Computed values

With anisotropic Eliashberg theory in PBEsol, we obtain for SbSe2 in P-3m1 a superconducting transition temperature from anisotropic Eliashberg theory of 6.4 K.